When Ba3SrZn2P2Sb2 in #6 (constrained to the Ba3SrZn2As2Sb2 lattice) is calculated with DFT (PBEsol) (remark: without LO-TO splitting), the highest optical phonon frequency at Γ is 343 1/cm.
When RbK3Na2P2 in #156 (constrained to the RbK3Na2As2 lattice) is calculated with MACE-MPA-0 (machine-learned potential) (remark: without LO-TO splitting), the highest optical phonon frequency at Γ is 149 1/cm.
We ran DFT (PBEsol) on BaIrPdO6 in P312 (-1.6% biaxial strain in the (0001) plane) (remark: without LO-TO splitting) and found that its highest optical phonon frequency at Γ is 679 1/cm.
We ran hybrid DFT (HSE06) on Mn2P in I4/mcm (remark: without LO-TO splitting) and found that its highest optical phonon frequency at Γ is 518 1/cm.
We ran DFT (PBEsol) on TaRhAu2 in P4/mmm (remark: without LO-TO splitting) and found that its highest optical phonon frequency at Γ is 183 1/cm.
When K2NiF4-type Ba2ZrO4 ((001) in-plane biaxial strain of -4.5%) is calculated with DFT (r2SCAN) (remark: without LO-TO splitting), the highest optical phonon frequency at Γ is 673 1/cm.
We ran r²SCAN+D3(BJ)-ATM on Rb6OTe2 in #164 (constrained to the Cs6OTe2 lattice) (remark: without LO-TO splitting) and found that its highest optical phonon frequency at Γ is 238 1/cm.
We ran PET-OMAD-S (machine-learned potential) on In4AlAs2P3 in #44 (remark: without LO-TO splitting) and found that its highest optical phonon frequency at Γ is 382 1/cm.
When HfZr2Se3Te3 in #156 (pressurized to 3 GPa) is calculated with r²SCAN+D3(BJ) (remark: without LO-TO splitting), the highest optical phonon frequency at Γ is 257 1/cm.
We ran MACE-MPA-0 (machine-learned potential) on YRu in #194 (remark: without LO-TO splitting) and found that its highest optical phonon frequency at Γ is 266 1/cm.
We ran DFT (r2SCAN) on Sn9Si in #160 (remark: without LO-TO splitting) and found that its highest optical phonon frequency at Γ is 324 1/cm.
When CsAlSbH in R3m is calculated with DFT (PBEsol) (remark: without LO-TO splitting), the highest optical phonon frequency at Γ is 1567 1/cm.
We ran GFN1-xTB (tight binding) on GaAlP2 in #166 ((0001) in-plane biaxial strain of +1%) (remark: without LO-TO splitting) and found that its highest optical phonon frequency at Γ is 427 1/cm.
When Hf2ZrVN4 in #47 is calculated with SevenNet-l3i5 (machine-learned potential) (remark: without LO-TO splitting), the highest optical phonon frequency at Γ is 517 1/cm.
When In2N in #186 is calculated with DFT (r2SCAN) (remark: without LO-TO splitting), the highest optical phonon frequency at Γ is 306 1/cm.
We ran DFT (PBEsol) on Ga3B2P3Sb2 in #160 (remark: without LO-TO splitting) and found that its highest optical phonon frequency at Γ is 679 1/cm.
When PdAlSb in #216 (constrained to the NiAlSb lattice) is calculated with SevenNet-l3i5 (machine-learned potential) (remark: without LO-TO splitting), the highest optical phonon frequency at Γ is 277 1/cm.
When SnGe3C8 in P3m1 is calculated with PET-MAD-S 1.6 (machine-learned potential) (remark: without LO-TO splitting), the highest optical phonon frequency at Γ is 1198 1/cm.
We ran DFT-LDA on SnPbSi in #156 (remark: without LO-TO splitting) and found that its highest optical phonon frequency at Γ is 439 1/cm.
We ran DFT (r2SCAN) on MgHgC4N4S4 in #82 (remark: without LO-TO splitting) and found that its highest optical phonon frequency at Γ is 2203 1/cm.
When In5As4Sb in #82 ([001], [110] shear strain component = +1.2%) is calculated with DFT (PBEsol) (remark: without LO-TO splitting), the highest optical phonon frequency at Γ is 218 1/cm.
When HgCd3S3Se in #160 (constrained to the HgZn3S3Se lattice) is calculated with DFT (PBEsol) (remark: without LO-TO splitting), the highest optical phonon frequency at Γ is 372 1/cm.
We ran DFT (r2SCAN) on GaAl4P5 in I-4 (+0.8% biaxial strain in the (001) plane) (remark: without LO-TO splitting) and found that its highest optical phonon frequency at Γ is 438 1/cm.
We ran DFT (r2SCAN) on Nb2Fe in P-3m1 (on the lattice of Nb2Ru) (remark: without LO-TO splitting) and found that its highest optical phonon frequency at Γ is 225 1/cm.
When TeAsF in P3m1 is calculated with BEEF-vdW (remark: without LO-TO splitting), the highest optical phonon frequency at Γ is 252 1/cm.
When W2Mo2S7Se in P3m1 (+1.5% biaxial strain in the (0001) plane, other dimensions held) is calculated with PET-OMAD-S+D3(BJ) (machine-learned potential) (remark: without LO-TO splitting), the highest optical phonon frequency at Γ is 453 1/cm.
When NbMoSeTe3 in #156 ((0001) in-plane biaxial strain of +1.5%) is calculated with r²SCAN+rVV10 (remark: without LO-TO splitting), the highest optical phonon frequency at Γ is 282 1/cm.
We ran PET-OMat-S (machine-learned potential) on TaNbMo2P4 in #38 (remark: without LO-TO splitting) and found that its highest optical phonon frequency at Γ is 417 1/cm.
We ran MACE-MPA-0 (machine-learned potential) on Ca2PdZn3 in #166 (remark: without LO-TO splitting) and found that its highest optical phonon frequency at Γ is 167 1/cm.
When TiMo2S5Se in #156 is calculated with r²SCAN+D3(BJ) (remark: without LO-TO splitting), the highest optical phonon frequency at Γ is 459 1/cm.
We ran DFT (PBEsol) on Nb8In in #69 (remark: without LO-TO splitting) and found that its highest optical phonon frequency at Γ is 224 1/cm.
We ran rVV10 on SnPb2O4 in #1 ((001) in-plane biaxial strain of +4.5%) (remark: without LO-TO splitting) and found that its highest optical phonon frequency at Γ is 570 1/cm.